- In at the fcc Cu Σ13 (431)[-111] symmetric tilt boundary, most favorable segregation site, 1 solute per 0.98 nm²: r²SCAN closest In-Cu separation at the solute atom 2.62 Å, Bader charge of the In solute 0.48 e, indium solute atomic volume from Voronoi analysis 15.0 Å3